First-principles data

diffusion of gallium in bulk ruthenium; PBEsol (remark: the same calculation in r2SCAN missed its lab check); migration barrier of the pair of substitutional Ga and a vacancy on Ru sites: 2.24 eV